{"compound": "ZrNi2In5", "space_group": "I4/mmm", "system": "+0.5% biaxial strain in the (001) plane", "method": "PET-MAD-S 1.6 (machine-learned potential)", "mean atomic volume [Å^3/atom]": 18.8}
{"compound": "intermetallic Ta₇Ir", "space_group": "Im3̄m, cubic", "method": "vdW-DF-C09", "compression modulus [GPa]": 234}
{"compound": "Li₃PSe₄", "space_group": "Pmn2₁, orthorhombic", "system": "-1.6% biaxial strain parallel to (010)", "method": "HSE06", "lattice constant a [angstrom]": 8.055, "lattice constant b [angstrom]": 7.037, "unit-cell edge length c [angstrom]": 6.440, "density [g/cm^3]": 3.345, "mean NN distance [angstrom]": 2.314, "minimum first-shell coordination distance d_min of P [angstrom]": 2.202}
{"compound": "manganese germanide Mn₃Ge", "space_group": "I4/mmm, tetragonal", "method": "LDA (VWN)", "net magnetic moment μ [Bohr magnetons per atom]": 0.20, "experimental value": "saturation moment per atom 0.23 μB (D0_22, 298 K, composition Mn3.4Ge)"}
{"compound": "InSiTe3", "space_group": "C2/m", "method": "r²SCAN+D3(BJ)", "directionally averaged hole effective mass (harmonic mean) [m_e]": 0.420}
{"compound": "MgSn4S5", "space_group": "I4/m", "method": "PBEsol", "remark": "doubtful: the cell is unstable against strain in DFT", "c44 [GPa]": 6.99, "ν (Hill average)": 0.327}
{"compound": "hexagonal Ni₃N", "system": "under uniaxial strain of +1% in the [11̄00] direction, other dimensions fixed", "method": "r2SCAN", "mean NN distance [angstrom]": 1.867, "minimum first-shell coordination distance d_min of Ni [angstrom]": 1.866, "maximum first-shell bond length around nickel [angstrom]": 1.871}
{"compound": "BeAg₂GeSe₄", "space_group": "Ama2, orthorhombic", "method": "PBEsol", "density of states within about 0.4 eV of the Fermi energy [states/eV per atom]": 0.392}